{"formula": "gas-phase dissociative ionization e⁻ + Ga(dmae) → Ga + dmae⁺ (rearranged) + 2 e⁻", "case": "dmae: 2-dimethylaminoethoxo", "xc": "PBE0-D3(BJ)//ωB97X-D3(BJ)", "remark": "not checked against measurements", "E_th (thermochemical, 0 K) [eV]": 9.26}
{"formula": "Rh(CO)⁻ + CO⁺ ion-pair channel of gas-phase Rh(CO)2 under electron impact", "xc": "r²SCAN-D4//ωB97X-D3(BJ)", "remark": "not checked against measurements", "E_th (thermochemical, 0 K) [eV]": 14.34}
{"formula": "gas-phase electron-impact dissociative ionization e + SnCl3(NH2) → SnCl3⁺ + NH2 + 2e", "xc": "PBE0-D3(BJ)//ωB97X-D3(BJ)", "remark": "not checked against measurements", "E_th (thermochemical, 0 K) [eV]": 11.58}
{"formula": "the gas-phase ion-pair formation e⁻ + SnHCl → SnCl⁺ + H⁻ + e⁻", "xc": "B2GP-PLYP-D3(BJ)//ωB97X-D3(BJ)", "remark": "not checked against measurements", "E_th (thermochemical, 0 K) [eV]": 9.04}